Q: What does HSE give for a pair made of a Be atom occupying a Si lattice site and a S atom occupying a C lattice site in 4H-SiC [P63mc] (4H polytype, charge +1, spin 1/2, on the hexagonal site of Si and the quasi-cubic site of C, about C1 symmetry, nucleus: C with 4 Si at 1.88 to 1.89 Å, 2.98 Å from the atom with the most spin)?
A: The ¹³C isotropic hyperfine parameter a_iso is 8.21 MHz, the axial component b of the carbon-13 hyperfine tensor (A∥ = a + 2b) is 5.58 MHz, the spin density integrated over the atom's Voronoi cell is 0.049 electrons, the s-orbital spin population in the atom's PAW sphere is 0.002 electrons and the atomic p spin population ρp (PAW sphere) is 0.030 electrons.

Q: What does r²SCAN give for an O atom (bonded to 1 Ga and 3 Zn; 3.30 Å from the defect) at an O vacancy with one H 3.7 Å away (charge -1; as H on metal; the missing O was bonded to 2 Ga and 1 Zn; the metals nearest to the vacant site are Zn at 1.4 Å, In at 1.9 Å, Zn at 2.3 Å, Ga at 3.0 Å and Zn at 3.3 Å) in a-InGaZnO (In:Ga:Zn = 1:1:2) (remark: such values missed their lab check; a learned potential made the glass; metals trap two of the electrons, and in HSE06 such forms are almost never as stable as charge +1; the sign means little, as η is near 1)?
A: The ¹⁷O quadrupole coupling C_Q (eQV_zz/h) is -2.77 MHz and the asymmetry parameter η of the electric field gradient tensor is 0.99.

Task: estimate the HSE06-D3(BJ)//r2SCAN+rVV10 result for the ligand transfer F* + HI → I* + HF, which hands I to a top Hf atom (originally bonded to 5 F and 1 O) on am-HfO2 with 6.7 F per nm² of surface (in-plane supercell area: 1.19 nm2) (remark: r2SCAN+rVV10 missed its lab check on barriers; a more strongly bound state lies off this path; one patch of a glass that a learned potential made; the barrier may be largely the molecule's release from another site; the saddle covers only part of the step; the surface is metastable, as it has a lower form).
Answer: maximum energy climb along the path through desorption, from any state to a later one 0.77 eV

Q: What does optB86b-vdW on r2SCAN geometries give for vacancy-assisted Pt migration in Ti2AlC [P63/mmc] (substitutional on the Al site, paired with V_Al) (remark: not checked against measurements; activation energies built on it missed their lab check)?
A: The barrier to migration parallel to the (001) plane is 0.87 eV and the highest saddle-point energy for solute jumps, relative to the most stable solute–vacancy pair is 0.23 eV.

Q: What does r2SCAN+rVV10 give for titanium cluster (n = 2) on a bare NiAl(110) substrate (lowest-energy structure found, unreacted with the surface) (remark: this method missed its lab check)?
A: The island binding energy per atom with respect to well-separated adatoms (> 0 if bound) is -0.02 eV, the reaction energy for cluster(N) → cluster(N−1) + isolated adatom, all adsorbed is -0.03 eV, the ΔE per atom relative to bulk metal is 0.99 eV and the cluster binding energy per atom with respect to atoms in vacuum (> 0 if bound) is 3.88 eV.

Task: estimate the transition-state theory on r2SCAN+rVV10 with PBEsol's prefactor result for an isolated Ag adatom at the A step of stepped Rh(111) (square microfacet) (remark: this method missed its lab check on barriers; the slab's magnetism may be an artefact).
Answer: per-path rate constant for hopping along the foot of the step at 25 °C 3.1e+07 s⁻¹, per-path rate constant for hopping along the foot of the step at 100 °C 3.1e+08 s⁻¹, per-path rate constant for hopping along the foot of the step at 250 °C 4.2e+09 s⁻¹ and per-path rate constant for hopping along the foot of the step at 400 °C 1.8e+10 s⁻¹

Task: estimate the ωB97X-D3(BJ) result for the transition state of the gas-phase ligand exchange Pt(CH3)3Cp + AlCl3 → Pt(CH3)2CpCl + Al(CH3)Cl2 (via the spin-singlet route).
Answer: d(Pt–C) of the breaking bond 2.86 angstrom, Mayer bond order of the breaking Pt–C bond 0.22, d(Al–Cl) of the breaking bond 2.18 angstrom, Mayer bond order of the breaking Al–Cl bond 0.88, Pt-Cl distance (forming bond) 2.98 angstrom and Mayer bond order between the bond-forming Pt and Cl atoms 0.21

Task: estimate the r2SCAN+rVV10//rev-vdW-DF2 result for the reaction Hf(NH3)CpCl* → Hf(NH2)CpCl* + H* on Hf/N-terminated HfN(100) (remark: the same calculation in rev-vdW-DF2 missed its lab check; the barrier may be too low, as DFT didn't follow the whole path).
Answer: activation energy from the adsorbed reactant 0.67 eV

Q: What does BEEF-vdW on rev-vdW-DF2 geometries give for an ordered monolayer of the carboxylic acid C12H22O2 (R-COOH → RCOO* + ½ H2, R = undec-10-enyl) on bare Co(0001) (4.76 molecules per nm², 1 per cell) (remark: not checked against measurements; uncertain by about 0.2 μB)?
A: The spin moment change Δms of the FM slab on coating is 0.0 μB per molecule.

Q: What does DFT-LDA give for Y-V co-doped Pbcn HfO2 (6.25 cat.% Y, 6.25 cat.% V) (relaxed lattice parameters and positions (zero stress), one Hf28Y2V2O64 SQS, no configurational averaging) (remark: not checked against measurements)?
A: The calculated band gap (counting any defect levels) is 2.28 eV.

Task: estimate the DD-PBE0 on HSE06 geometries result for a pair made of a C atom occupying a Si lattice site and a Ge atom occupying a Si lattice site in β-Si3N4 [P63/m] (charge -1, spin 1/2, about C1 symmetry, nucleus: Si with 4 N at 1.72 to 1.74 Å, 2.49 Å from the atom with the most spin) (remark: the isotropic part lacks core polarization).
Answer: A_iso(²⁹Si) -60.2 MHz and anisotropic ²⁹Si hyperfine constant b (A∥ = a + 2b) -3.39 MHz

Task: estimate the HSE06 ΔSCF on r2SCAN geometries result for a Zn atom (neighbours O at 1.91, 2.00 and 2.05 Å; H at 1.62 Å; nearest metal Zn at 2.82 Å; 1.62 Å from the defect) at an O vacancy holding two H (charge 0; as two H on metals; the missing O was bonded to 2 Ga and 1 Zn; nearest metals Ga at 1.7 Å, Ga at 2.0 Å, Zn at 2.4 Å, Zn at 3.0 Å and Zn at 3.3 Å) in amorphous oxide of Ga and Zn in the atomic ratio 1:1 (remark: not checked against measurements; a learned potential made the glass).
Answer: EB(Zn 2p) − ⟨EB(Zn 2p, defect-free film)⟩ 0.16 eV